Compound, Symmetry, System, Theory, Remark, Result
Ag2YInI6, R3, -, PET-OMat-S (machine-learned potential), -, ΔE_f -0.84 eV/atom
InGaAl2P2Sb2, Pm, -, AM05, -, highest Γ-point phonon frequency of the simulation cell 428.8 cm^-1
NbRh2Al, P4/mmm, -, r²SCAN, -, ΔE_f -0.84 eV/atom
hcp Mg, P63/mmc, -, WC, -, ρ_0λ within the basal plane 9.756 10⁻¹⁶ Ω m²; c-axis resistivity scaling figure of merit (ρ_0λ) 8.978 10⁻¹⁶ Ω m²
Zn3In2O6, R3m, +1.5% biaxial strain parallel to (0001), GGA-PBEsol, -, min. optical phonon freq. at Γ (imag. as negative) 53.70 cm^-1
Al3As2N, Cmc21, -, GGA-PBEsol, doubtful, electron effective mass 0.33 m0
RbAlSe2, R-3m, -, BEEF-vdW, -, electron effective mass 0.17 m0
InGaAlAs3, P3m1, +1.5% [0001] uniaxial strain, GFN1-xTB (tight binding), -, E(ε) − E(0) 1.225 meV atom⁻¹; tension-positive uniaxial stress 1.139 GPa